Task: estimate the MACE-MPA-0 (machine-learned potential) result for orthorhombic Ba1 Ca1 N2 Zn1 [Cmcm, no. 63] (remark: doubtful: the cell and its end members may not have kept one structure).
Answer: formation energy referenced to the I4/mmm phases of Ca2ZnN2 and Ba2ZnN2 89.60 meV atom⁻¹